DFT results

| Formula | Space group | Case | Theory | Remark | Result | lab value |
|---|---|---|---|---|---|---|
| NiCoGe2Si2 | R3m, no. 160 | - | SevenNet-l3i5 (machine-learned potential) | - | lowest optical phonon at the zone centre (negative if imaginary) 74.46 cm⁻¹ | - |
| Al5N2PAs2 | Cm, no. 8 | - | HSE06 | - | calculated band gap 1.4 eV | - |
| Li2TlI3 | P-4m2, no. 115 | at 1 GPa | r2SCAN | without LO-TO splitting | top optical phonon 373 cm-1 | - |
| aluminum tetraoxycarbide | Cmc21, no. 36 | +1% uniaxial strain along [010] | r2SCAN | - | energy relative to the unstrained cell 0.506 meV/atom; uniaxial stress, positive in tension 1.318 GPa | - |
| white tin (tin) | - | +1.5% uniaxial strain along [100], other dimensions held | HSE06 | - | lowest optical phonon at the zone centre (negative if imaginary) 45.28 cm⁻¹ | - |
| Sc3Pd2Cu | P4/mmm, no. 123 | - | PBEsol+DMFT | - | largest lasting moment of a d shell in the paramagnet 0.023 μB; largest instantaneous moment of a d shell 0.738 μB; mass enhancement of the quasiparticles 1.004 | - |
| zinc-blende aluminum arsenide | - | - | HSE06 | - | calculated smallest direct gap 2.892 eV | smallest direct gap 3.01 eV (300 K) |
| Cu2GeS2Se | Imm2, no. 44 | - | PET-OMAD-S (machine-learned potential) | - | bulk modulus 77 GPa | - |
| Y2Pt2Sn | Immm, no. 71 | - | r2SCAN | without LO-TO splitting | top optical phonon 182 cm-1 | - |
| RbKCaPbO4 | P2/m, no. 10 | - | PBEsol | - | bulk modulus 73 GPa | - |
| InBNP | P3m1, no. 156 | - | LAK | - | mean electron mass 0.19 m_e | - |
| Hf3N2 | C2/m, no. 12 | - | LDA | - | density of states within about 0.4 eV of the Fermi level 0.406 states/eV per atom | - |
| Ag2AlF5 | Immm, no. 71 | - | LDA | - | volume 12 Å³/atom | - |
| ordered CdS0.25Se0.75 | Pm, no. 6 | +1.6% biaxial strain in the (001) plane | Stillinger-Weber (force field) | - | volume 28 Å³/atom | - |
| Y2IrSi | Amm2, no. 38 | -1% uniaxial strain along [001] | r2SCAN | - | lattice constant a 3.964 Å; lattice constant b 4.201 Å; lattice constant c 10.53 Å; density 7.536 g/cm³; mean distance to the nearest neighbour 2.721 Å; shortest distance from Ir to its first shell of neighbours 2.466 Å | - |
| La2NiGe3 | Pmm2, no. 25 | - | HSEsol | - | density of states within about 0.2 eV of the Fermi level 0.278 states/eV per atom | - |